[GGA-PBE] VReS4, nanosheet: electron affinity = 4.53 eV